Computed values

1. cubic Lu2O3(110) deposited on trigonal La2O3(0001): r2SCAN+rVV10 with HSE06 band edges band offset VBM(Lu2O3) − VBM(La2O3) -0.00287 eV, band offset CBM(Lu2O3) − CBM(La2O3) 0.439 eV